Computed values

formula & symmetry & case & functional & result \\
\hline
RuTb2B6 & Pbam, No. 55 & 99Ru Mössbauer effect & r2SCAN meta-GGA & Ru Mössbauer isomer shift with respect to ruthenium metal -0.25 mm/s; Ru quadrupole coupling constant -0.24 mm/s; Vzz at the Ru nucleus -3.10 ×10²¹ V/m²; Ru-site field-gradient asymmetry parameter 0.28 \\
IrCa6Ba2 & Fm-3m, No. 225 & - & r2SCAN meta-GGA & unscreened plasma energy of the conduction electrons 2.39 eV; lowest plasmon energy 4.55 eV; width of the transparency window above the plasmon 0.00 eV; plasmonic quality factor −ε1/ε2 at 633 nm 0.38; solar absorptance αs (opaque) 43 %; visible light transmittance of a 10 nm film 47 % \\